Simulation summary

Within DFT (r2SCAN), AgCuZrS3 [Cmcm] (remark: without LO-TO splitting) is found to have a highest-frequency Γ mode without LO–TO splitting of 332 cm^-1.
TlTaS3 [Pnma] was studied in DFT (r2SCAN) (remark: without LO-TO splitting), where its highest-frequency Γ mode without LO–TO splitting equals 441 cm^-1.
BiAuSeS [R3m] was studied in r2SCAN+rVV10 (remark: without LO-TO splitting), where its highest-frequency Γ mode without LO–TO splitting equals 378 cm^-1.
ZnGa4As4S [R3m] was studied in DFT (r2SCAN) (remark: without LO-TO splitting), where its highest-frequency Γ mode without LO–TO splitting equals 344 cm^-1.